Calculated properties

Within r²SCAN-D4//ωB97X-D3(BJ), gaseous MoMe(CO)3⁺ (singlet, cation of: tricarbonyl(methyl)molybdenum) is found to have an electronic energy difference (triplet minus singlet) of 0.42 eV.
polar orthorhombic (Pca21) ZrO2 with uncompensated vacancies on 1.56% of the O sites (stress-free, Zr32O63 cell) was studied in HSE06 (remark: not checked against measurements), where its mean static k value at fixed strain equals 24.7, its orientationally averaged ε<sub>∞</sub> equals 4.87, its long-axis (a) static dielectric constant, strain-clamped equals 21.1, its strain-clamped static dielectric constant ε<sub>bb</sub> equals 26.6 and its static dielectric constant parallel to the polarization axis c at constant strain equals 26.5.
Ge<sub>Si</sub> in VSi<sub>2</sub> in No. 180 was studied in r2SCAN (remark: not checked against measurements), where its defect formation energy relative to the lowest-energy Ge site at the V-rich limit where a native defect becomes spontaneous equals 0.00 eV, its defect formation energy relative to the lowest-energy Ge site at the Si-rich limit where a native defect becomes spontaneous equals 0.00 eV and its relative formation energy of Ge (most stable site = 0) at chemical potentials midway between the two limits equals 0.00 eV.
The reaction [CHO2]* + Mo(CO)6 → [CHO2]Mo(CO)5* + CO at a full inhibitor layer of HCOOH (bound by HCOOH + OH* → CHO2* + H2O; 4.1 per nm²) on amorphous SiO<sub>2</sub> with 4.1 OH per 100 Å² of surface (cell footprint 1.45 nm², gas pressure set to 10 Pa) was studied in transition-state theory on rev-vdW-DF2//r²SCAN+rVV10 (remark: not checked against measurements; one patch of a glass that a learned potential made; the slab has a lower form; with estimated vibrations), where its E<sub>a</sub>,des of the gaseous product at 250 °C (Arrhenius) equals 0.08 eV and its log10[k<sub>des</sub>(product) (s⁻¹)] at 250 °C equals 12.7.
Within r2SCAN, an In atom (bonded to 7 O at 2.06 to 2.44 Å) in amorphous InGaO_x (In/Ga = 2/1) (undefected host, quenched structure no. 2) (remark: such values missed their lab check, which had only other elements; a learned potential made the glass) is found to have a ¹¹⁵In NQCC (C_Q) of -275 MHz and an EFG asymmetry parameter η of 0.81.
Within HSE06 ΔSCF on r²SCAN geometries, the H<sub>i</sub>–V<sub>P</sub> complex in ZB InP (charge +2, atom: In with 1 H at 1.86 Å and 3 P at 2.56 Å, 1.9 Å from the defect) (remark: such values missed their lab check, which had only other elements; one k-point can split like atoms by about 0.3 eV) is found to have an E<sub>B</sub>(In 3d) − E<sub>B</sub>(In 3d, perfect crystal) of 0.55 eV.
Within rev-vdW-DF2, CHNC* → CH* + CN* over Ni-terminated δ-Ni<sub>2</sub>Si (100) (b < a < c) (remark: this method missed its lab check) is found to have an E<sub>TS</sub> − E<sub>IS</sub>, with the adsorbed reactant as initial state of 0.73 eV.
Within optB88-vdW//rev-vdW-DF2, CH<sub>3</sub>C adlayer on Si-terminated Mo<sub>5</sub>Si<sub>3</sub>(110) (surface cell area 1.01 nm²) (remark: not checked against measurements) is found to have an E<sub>form</sub> per adsorbate (mean, 9.9 nm⁻², reference states CH<sub>4</sub>(g), H<sub>2</sub>(g)) of 2.17 eV.